compound  case  functional  remark  ⁶⁹Ga isotropic hyperfine coupling constant [MHz]  ⁶⁹Ga principal hyperfine coupling (smallest in magnitude) [MHz]  gallium-69 principal hyperfine parameter A of intermediate magnitude [MHz]  ⁶⁹Ga HFC tensor principal value of greatest magnitude [MHz]
amorphous Ga2O3  Ga atom (neighbours O at 1.84, 1.86 and 1.91 Å; nearest metal Ga at 3.00 Å; 1.6 Å from the defect) with the most spin in its sphere at an O vacancy (charge +1; the missing O was bonded to 3 Ga; nearest metals Ga at 1.6 Å, Ga at 1.9 Å, Ga at 2.3 Å, Ga at 3.0 Å and Ga at 3.7 Å)  HSE06 on r2SCAN geometries  not checked against measurements; a learned potential made the glass; this method's Ga and In couplings were 30 to 70% too small in two measured radicals; the isotropic part lacks core polarization; this form is never the stable one in HSE06  2066  1985  1987  2225
amorphous form of InGaZnO4  Ga atom (neighbours O at 1.83, 1.85, 1.86 and 1.88 Å; nearest metal Zn at 2.83 Å; 2.54 Å from the defect) at interstitial H (charge 0; as H on metal; nearest metals Zn at 1.8 Å, Ga at 2.5 Å, Ga at 2.6 Å, Ga at 2.8 Å and Zn at 2.9 Å)  LAK on r2SCAN geometries  a learned potential made the glass; the structure isn't a minimum in HSE06; the isotropic part lacks core polarization; this form is never the stable one in HSE06  -35.7  -34.7  -35.4  -37.1
amorphous Ga-Zn-O with Ga:Zn = 5:1  Ga atom (neighbours O at 1.88, 1.90 and 1.90 Å; nearest metal Ga at 2.83 Å; 1.98 Å from the defect) with the most spin in its sphere at an O vacancy (charge +1; the missing O was bonded to 3 Ga; nearest metals Ga at 2.0 Å, Ga at 2.4 Å, Ga at 2.5 Å, Ga at 3.1 Å and Zn at 3.5 Å)  HSE06 on r2SCAN geometries  not checked against measurements; a learned potential made the glass; this method's Ga and In couplings were 30 to 70% too small in two measured radicals; the isotropic part lacks core polarization; this form is never the stable one in HSE06  3936  3853  3855  4101